amorphous HfO2 with 6.7 OH per nm², reaction OH* + PhPO3H2 → C6H6O3P* + H2O (with further changes of bonds; PhPO3H2 = phenylphosphonic acid), 1.19 nm² cell / HSE06-D3(BJ)//r2SCAN+rVV10 (remark: not checked against measurements; one patch of a glass that a learned potential made; other bonds change too) / reaction energy between isolated reactants and isolated products: -2.37 eV
dissociation of adsorbed cyclo[C(CH2CH3)(SiH)CHCHCHCH] into adsorbed EtCp and SiH on the Ni-terminated δ-Ni2Si(100) surface (lattice parameters b < a < c) / rev-vdW-DF2 (remark: not checked against measurements) / energy change of the surface reaction, each species adsorbed on its own: -0.07 eV
CH3N* -> CH2N* + H* on γ-TiAl(110) with Al termination / r2SCAN+rVV10//rev-vdW-DF2 (remark: not checked against measurements; the slab's lower magnetic state isn't used) / energy change of the surface reaction, each species adsorbed on its own: -0.17 eV
a-SiO2 (4.1 OH/nm²), reaction [C7H17NO2Si]H* + HfCl4 → [C7H17NO2Si]HfCl3* + HCl at a full inhibitor layer of (3-aminopropyl)triethoxysilane (bound by APTES + H* → SiC7H18NO2* + C2H6O; 1.4 per nm²), less one molecule per cell,, lateral cell area: 1.45 nm² / r2SCAN+rVV10 (remark: not checked against measurements; one patch of a glass that a learned potential made; the slab has a lower form) / energy change of reaction from isolated reactants to adsorbed products: 0.56 eV / reaction energy between isolated reactants and isolated products: 0.61 eV
the reaction AlHI* → AlI* + H* on Mo(110) / rev-vdW-DF2 (remark: this method puts whole depositions too far uphill; an adsorbate has partly split) / energy change of the surface reaction, each species adsorbed on its own: -0.25 eV
splitting of adsorbed N2 into 2 adsorbed nitrogen atoms on the iridium (111) surface carrying 3.9 NH species per square nanometer, simulation cell of 1.03 nm² in the surface plane / RPBE//rev-vdW-DF2 (remark: not checked against measurements; the layer rearranges into a lower form than its reference; the search may have missed a lower arrangement of the layer) / energy change of the surface reaction, each species adsorbed on its own: 0.81 eV
H-transfer step from adsorbed WHBr to the W(110) surface, WHBr* → WBr* + H* / rev-vdW-DF2 (remark: this method puts whole depositions too far uphill) / energy change of the surface reaction, each species adsorbed on its own: 0.20 eV
SiI2N(CH3)2* → SiIN(CH3)2* + I* on the Si-terminated NbSi2(10-12) surface / r2SCAN+rVV10//rev-vdW-DF2 (remark: not checked against measurements) / energy change of the surface reaction, each species adsorbed on its own: -0.86 eV
bare Ru(0001), reaction RuO4 → RuO3* + O* at a full inhibitor layer of benzenethiol (bound by PhSH → C6H5* + S* + ½ H2; 1.9 per nm²), 1.57 nm² cell / rev-vdW-DF2//r2SCAN+rVV10 (remark: not checked against measurements; other bonds change too) / energy change of reaction from isolated reactants to adsorbed products: -4.16 eV
reaction C2* → 2 C* on Si-terminated IrSi(011) (axes b < a < c) / optB88-vdW//rev-vdW-DF2 (remark: not checked against measurements) / energy change of the surface reaction, each species adsorbed on its own: 1.66 eV
TiN(111), with a full layer of O in the places of the next N, and H on one O in three, reaction Mo(CO)6 → Mo(CO)5* + CO, 0.93 nm² cell / rev-vdW-DF2//r2SCAN+rVV10 (remark: not checked against measurements) / energy change of reaction from isolated reactants to adsorbed products: 0.19 eV / reaction energy between isolated reactants and isolated products: 0.49 eV / gaseous product desorption energy: 0.30 eV
dissociation of adsorbed CH3NH2 into adsorbed CH2NH2 and H on the Al/Co-terminated CoAl(110) surface / r2SCAN+rVV10//rev-vdW-DF2 (remark: not checked against measurements; the slab's lower magnetic state isn't used) / energy change of the surface reaction, each species adsorbed on its own: -0.27 eV